HSE06 predicts that Cs<sub>2</sub>Cu<sub>2</sub>CdBr<sub>6</sub> [C2/m] has a calculated band gap of 1.81 eV.
r²SCAN predicts that K2HfOsO6 [Fm-3m] has a sizes of spin moments (with spin-orbit coupling, Os) of 0.69 μB.
HSE06 predicts that HgVF<sub>6</sub> [R-3] has a calculated band gap of 3.19 eV.
r2SCAN+rVV10 gives BaPdSnSb [Cmcm] an interband ε2 (3 eV) of 7.5 and an interband ε2 (5 eV) of 6.7.
r2SCAN+rVV10 predicts that C<sub>3</sub>H<sub>6</sub>BrLiN<sub>2</sub> [P2<sub>1</sub>/c] has a nearest neighbours (C–H) of 1.09 Å, a nearest neighbours (C–N) of 1.17 Å, a nearest neighbours (Li–N) of 1.98 Å and a nearest neighbours (Li–Br) of 2.50 Å.
HSE06 gives Tl<sub>3</sub>SmY<sub>2</sub>Se<sub>6</sub> [C2/m] (remark: 4f levels left out) a calculated least direct gap of 2.25 eV, a calculated band gap with spin-orbit coupling of 1.71 eV and a calculated least direct gap with spin-orbit coupling of 2.05 eV.
r²SCAN predicts that SrAu4Si2 [Cmmm] has a states at the Fermi level of 0.37 per eV per atom.
r²SCAN predicts that ordered SrPt<sub>2</sub>Ga<sub>0.5</sub>Al<sub>1.5</sub> [P-4m2] has an elastic constant (C11) of 146 GPa, an elastic constant (C12) of 71.7 GPa, an elastic constant (C13) of 94.2 GPa, an elastic constant (C33) of 139 GPa, an elastic constant (C44) of 37.2 GPa and an elastic constant (C66) of 4.2 GPa.